Computed values

| Formula | Case | Functional | Remark | Result |
|---|---|---|---|---|
| wurtzite Al0.67Sc0.33N(0001) film sandwiched between two Mo(110) electrodes under short-circuit boundary conditions | 8 cation planes thick, ordered alloy with zigzag chains of the rarer cation, bcc Mo strained to fit the film, single domain, with Ga in place of all the outermost cations at its top interface, polarized toward the top interface | LDA on r2SCAN+rVV10 geometries | not checked against measurements | Φn(top interface) − Φn(stoichiometric top interface) 0.55 eV |
| P substituted at the Ni position in non-crystalline Ni60Nb40 | mean of the per-site values | DFT-r2SCAN | not checked against measurements; a learned potential made the glass; only 2 sites gave a value | E_f of the substitutional defect relative to bulk P and bulk Ni -1.52 eV |
| a free-standing (010) film of 6 cation layers cut from polar orthorhombic (Pca21) ZrO2 | polar axis c, 2×1 cell, bare, doped with 1 Sr for Zr and 1 O vacancy per 54 Å² cell, dopants in the second cation layer | PBEsol on r2SCAN+rVV10 geometries | the same calculation in r2SCAN+rVV10 missed its lab check; includes a rearrangement of a face with the dopants in the middle | dopant segregation energy referenced to the mid-film site, negative when segregation is favored 0.285 eV per Sr |
| amorphous multicomponent oxide with In, Ga and Zn cations in a mole ratio of 3:2:1 | O atom (bonded to 1 In, 1 Ga and 1 Zn; 3.31 Å from the defect) at interstitial H (charge -1; as H on metal; nearest metals Zn at 1.7 Å, In at 2.0 Å, Ga at 3.0 Å, In at 3.3 Å and Zn at 3.4 Å) | LAK on r2SCAN geometries | such values missed their lab check; a learned potential made the glass; usually not the lowest form at this charge; includes a lasting rearrangement of the glass | C_Q (e²qQ/h) of ¹⁷O 5.02 MHz |
| amorphous InGaZnO4 generated with a cooling rate of 3 K/ps | O atom (bonded to 1 In and 2 Ga; 3.52 Å from the defect) at an O vacancy (charge +2; the missing O was bonded to 2 Ga and 2 Zn; nearest metals Ga at 2.1 Å, Zn at 2.2 Å, Zn at 2.3 Å, Ga at 2.4 Å and In at 3.4 Å) | HSE06 on r2SCAN geometries | such values missed their lab check; a learned potential made the glass | C_Q (e²qQ/h) of ¹⁷O 5.46 MHz |
| GaP | As_Ga, charge -1, spin 1/2, about C3v symmetry, nucleus: Ga with 4 P at 2.35 to 2.36 Å, 6.97 Å from the atom with the most spin, mean of 3 alike | r2SCAN on HSE06 geometries | the isotropic part lacks core polarization; in a test radical the isotropic part was over 25% off the all-electron value | A_iso(⁶⁹Ga) 30.7 MHz; ⁶⁹Ga anisotropic hyperfine parameter b (A∥ = a + 2b) 1.18 MHz |
| normal spinel MgAl2O4 | Pt_i, best-case growth conditions for incorporation, μ_Pt = 0 eV with the elemental standard state as zero | r2SCAN with HSE06 band edges | a lower state may be missing; not checked against measurements | charge-state +2 formation energy (EF at the VB maximum) 1.82 eV; charge-state +1 formation energy (EF at the VB maximum) 4.80 eV; charge-state 0 formation energy (EF at the VB maximum) 8.30 eV; charge-state -1 formation energy (EF at the VB maximum) 14.69 eV; formation energy ΔEf with the Fermi level at the center of the bandgap 8.30 eV |
| H2O2/In0.5Ga0.5As(110), clean surface | adsorbed without dissociation, 0.69/nm² | r2SCAN+rVV10 | this method missed its lab check; the alloy is an ordered stand-in; at best metastable, as a reacted form is lower in r2SCAN+rVV10 | adsorption energy, defined as E(adsorbate/surface) − E(surface) − E(free adsorbate) -0.91 eV |